First-principles data

gas-phase dissociative electron attachment e⁻ + ZrCpBr → ZrBr⁻ + Cp; B2GP-PLYP-D3(BJ)//ωB97X-D3(BJ) (remark: not checked against measurements; spin-contaminated); thermochemical threshold energy at 0 K: 4.09 eV
gas-phase dissociative electron attachment e⁻ + Hf(MeCp)2Me(OMe) → Hf(MeCp)2(OMe)⁻ + CH3; ωB97M-V//ωB97X-D3(BJ) (remark: not checked against measurements); thermochemical threshold energy at 0 K: 2.85 eV
dissociative attachment process e + GaHCl2 → H⁻ + GaCl2 in the gas phase; ωB97M-V//ωB97X-D3(BJ) (remark: not checked against measurements); thermochemical threshold energy at 0 K: 2.51 eV
gas-phase dissociative ionization e⁻ + iPr-amd → (CH3)2CHNC(CH3)N + iPr⁺ + 2 e⁻, parent molecule: the neutral radical of the N,N'-diisopropylacetamidinato ligand; r2SCAN-D4//ωB97X-D3(BJ) (remark: not checked against measurements); thermochemical threshold energy at 0 K: 10.25 eV